DFT results

transition-state theory on rev-vdW-DF2//r2SCAN+rVV10 predicts that MoCl5 adsorbed on a full inhibitor layer of bis(dimethylamino)dimethylsilane (bound by SiMe2(NMe2)2 + H* → SiC4H12N* + C2H7N; 2.1 per nm²) on amorphous SiO2 with 4.1 OH per nm² (1.45 nm² cell, gas at 10 Pa) (remark: not checked against measurements; one patch of a glass that a learned potential made; the slab has a lower form; with estimated vibrations) has a log₁₀ of the equilibrium fractional surface coverage of the undissociated molecule at 400 °C, reactions excluded of -8.0.